{"formula": "GaN", "case": "defect pair of a Mn dopant on a Ga site and the Ga vacancy, charge 0, spin 5/2, about Cs symmetry, nucleus: Ga with 4 N at 1.92 to 1.95 Å, 5.54 Å from the atom with the most spin, mean of 2 alike", "xc": "DFT-HSE06", "remark": "may be spin-contaminated; the isotropic part lacks core polarization", "isotropic hf interaction constant a of ⁶⁹Ga [MHz]": -20.4, "Ga-69 dipolar hyperfine constant A_dip (A∥ = A_iso + 2A_dip) [MHz]": -0.17}
{"formula": "zinc-blende GaAs", "sg": "F-43m", "case": "interstitial W, charge +2, spin 1, about C3v symmetry, nucleus: Ga with 4 As at 2.44 to 2.48 Å, 4.72 Å from the atom with the most spin, mean of 6 alike", "xc": "DFT-HSE06", "remark": "the isotropic part lacks core polarization", "isotropic hf interaction constant a of ⁶⁹Ga [MHz]": 7.20, "Ga-69 dipolar hyperfine constant A_dip (A∥ = A_iso + 2A_dip) [MHz]": 0.76}
{"formula": "beta-Ga2O3", "case": "Br dopant on an O site, charge +2, spin 1/2, on the O site with 3 Ga at a mean 1.91 Å, about C1 symmetry, nucleus: Ga with 6 O at 1.90 to 2.08 Å, 2.08 Å from the atom with the most spin", "xc": "DD-PBE0 on HSE06 geometries", "remark": "this charge is never the stable one; the isotropic part lacks core polarization", "isotropic hf interaction constant a of ⁶⁹Ga [MHz]": -31.9, "Ga-69 dipolar hyperfine constant A_dip (A∥ = A_iso + 2A_dip) [MHz]": -0.66}